DFT results

When the reactant complex of the gas-phase protolysis ScCp3 + HCOOH → Sc(HCOO)Cp2 + CpH (spin multiplicity 1) is calculated with ωB97M-V//ωB97X-D3(BJ) (remark: not checked against measurements), the enthalpy relative to the separated reactants at 298 K is -56.8 kJ/mol. When the gas-phase reaction Zr(vinyl)(NMe2)3 → ZrH(NMe2)3 + C2H2 is calculated with ωB97M(2)//PBE0-D3(BJ) (remark: not checked against measurements), the molar enthalpy of reaction, Δ_rH_m, at 298 K is 174.4 kJ/mol. We ran ωB97M-V/C-PCM//B3LYP-D4 on the HCl-mediated splitting of the Hf–O bond in the HfF3-OSi(OH)3 cluster model of hafnium silicate in aqueous media (with 3 extra waters treated explicitly, 1 mol L⁻¹ preassembled etchant, metal first coordinates the incoming group) (remark: this method missed its lab check; includes the metal's uptake of water; the metal may hold too few waters; forms with a further bridge, which can be much lower, were left out) and found that its Gibbs energy change ΔG for forming the prereaction complex from the separated reactants at 25 °C is -88.2 kJ/mol, its Gibbs free energy of the first transition state (Hf-Cl bond formation) relative to the separated reactants at 25 °C is -55.9 kJ/mol, its Gibbs energy with respect to the infinitely separated reactants of the intermediate with the bond intact and a new group other than water coordinated to the metal at 25 °C is -109.9 kJ/mol, its ΔG‡(TS2) with respect to the separated reactants for Hf–O bond scission at 25 °C is -100.5 kJ/mol and its Gibbs free energy of the product complex relative to the separated reactants at 25 °C is -107.4 kJ/mol. When an O atom (bonded to 2 In, 1 Ga and 1 Zn; to 2 In and 1 Ga without the defect; 3.46 Å from the defect) at an O vacancy (charge 0; the missing O was bonded to 1 In and 3 Zn; nearest metals In at 1.6 Å, Zn at 1.8 Å, Zn at 2.3 Å, Zn at 2.4 Å and Ga at 3.6 Å) in amorphous In-Ga-Zn-O (In:Ga:Zn = 1:1:2) is calculated with HSE06 on r²SCAN geometries (remark: such values missed their lab check; a learned potential made the glass), the ¹⁷O quadrupole coupling constant (C_Q) is 4.35 MHz. We ran PBE0-D3(BJ)//ωB97X-D3(BJ) on the gas-phase dissociation ZrCl4(OMe2) → ZrCl4 + Me2O (remark: not checked against measurements) and found that its bond dissociation energy D_0 is 0.68 eV. We ran r2SCAN on interstitial S at the asymmetric 70° grain boundary (10 -6 -4 1)/(8 -6 -2 -9) in hcp Ru (site ranked 25 of 76 from the most stable by a learned potential, 0.99 solute atoms per nm²) (remark: not checked against measurements) and found that its segregation energy E_seg, referenced to the lowest-energy site in bulk Ru (negative means segregation is favorable) is -1.95 eV. When an In atom (with a share of the trapped electrons; neighbours O at 2.10, 2.11, 2.28 and 2.30 Å; nearest metal In at 2.80 Å; 2.7 Å from the defect) at interstitial H (charge -1; as a hydroxyl; nearest metals Ga at 2.4 Å, Ga at 2.6 Å, Zn at 2.6 Å, In at 2.7 Å and In at 2.8 Å) in amorphous In-Ga-Zn-O (In:Ga:Zn = 5:1:3) is calculated with r2SCAN (remark: not checked against measurements; a learned potential made the glass; it may ionize in a larger cell; metals trap two of the electrons, and in HSE06 such forms are almost never as stable as charge +1; includes a lasting rearrangement of the glass; without the cell's charged background, about 0.2 eV higher per unit of positive charge; with the core hole its sign may differ), the initial-state In 1s core-level binding energy shift relative to the In average in the defect-free film is 0.31 eV and the initial-state contribution to the In 1s binding energy shift, referenced to the same atom with no defect present is 0.16 eV. We ran ωB97M-V//ωB97X-D3(BJ) on the gas-phase dissociative electron attachment e⁻ + P(NH2)3 → P(NH2)2 + NH2⁻ (remark: not checked against measurements) and found that its thermochemical threshold E_th(0 K) is 2.87 eV.